Calculated properties

Task: estimate the DFT (r2SCAN) result for PrMo2Si2C(001) surface in P4/mmm.
Answer: surface energy σ 1.60 J m⁻²

Task: estimate the DFT (r2SCAN) result for Na2Sn2S3(010) surface in Cm.
Answer: surface energy σ 0.49 J m⁻²

Task: estimate the DFT (r2SCAN) result for CuAl2-type Ta2Ni(211) surface (no spin).
Answer: surface energy σ 2.78 J m⁻²

Task: estimate the DFT (r2SCAN) result for K4ZnSeS2(011) surface in P21/c.
Answer: surface energy σ 0.23 J m⁻²

Task: estimate the DFT (r2SCAN) result for half-Heusler LiAuSb(311) surface.
Answer: surface energy σ 0.27 J m⁻²

Q: What does r²SCAN+rVV10 give for ordered RbNaSnSbBr0.5Cl0.5(01-12) surface in P-3m1?
A: The surface energy σ is 0.49 J m⁻².

Q: What does DFT (r2SCAN) give for BaGa2Al2(110) surface in I4/mmm?
A: The surface energy σ is 0.91 J m⁻².

Q: What does DFT (r2SCAN) give for Ir3ZnGa4(102) surface in P-4n2?
A: The surface energy σ is 1.56 J m⁻².

Task: estimate the DFT (r2SCAN) result for TiPdPb(001) surface in P-4 (remark: may be polar).
Answer: surface energy σ 1.36 J m⁻²

Task: estimate the DFT (r2SCAN) result for ScMo2B4P(0001) surface in P-6m2.
Answer: surface energy σ 1.91 J m⁻²

Q: What does r²SCAN+rVV10 give for TlCu3In6SiTe13(02-21) surface in R3 (remark: may be polar)?
A: The surface energy σ is 0.48 J m⁻².

Task: estimate the DFT (r2SCAN) result for ordered Mg0.5Hg0.5S(001) surface in P-4m2 (remark: may be polar).
Answer: surface energy σ 1.57 J m⁻²

Q: What does r²SCAN+U give for Lu7BiMo4O24(010) surface in P1?
A: The surface energy σ is 0.93 J m⁻².

Task: estimate the DFT (PBEsol) result for Sc3TiN3(31-1) surface in Cm.
Answer: surface energy σ 1.46 J m⁻²

Task: estimate the r²SCAN+U result for LuCu6Ta7O22(010) surface in P2/c.
Answer: surface energy σ 1.00 J m⁻²

Task: estimate the DFT (r2SCAN) result for FeAl3N4(10-10) surface in P63mc.
Answer: surface energy σ 2.01 J m⁻²

Task: estimate the r²SCAN+rVV10 result for Mg3PbO(310) surface in Pm-3m.
Answer: surface energy σ 0.99 J m⁻²

Q: What does DFT (r2SCAN) give for LiCuF4(110) surface in I4/mcm?
A: The surface energy σ is 0.33 J m⁻².

Q: What does DFT (r2SCAN) give for Hf6O(11-26) surface in R-3?
A: The surface energy σ is 2.14 J m⁻².

Q: What does r²SCAN+rVV10 give for BeAl2SiN4(102) surface in I-4?
A: The surface energy σ is 2.81 J m⁻².

Q: What does DFT (r2SCAN) give for SrAu4Zn(20-21) surface in P-6m2?
A: The surface energy σ is 0.79 J m⁻².

Task: estimate the r²SCAN+U+rVV10 result for WOF6(11-1) surface in Cm.
Answer: surface energy σ 0.09 J m⁻²

Task: estimate the DFT (r2SCAN) result for SnAs2(101) surface in Pnnm.
Answer: surface energy σ 0.35 J m⁻²

Task: estimate the DFT (r2SCAN) result for HgGaAlSiAs4(102) surface in I-4.
Answer: surface energy σ 0.67 J m⁻²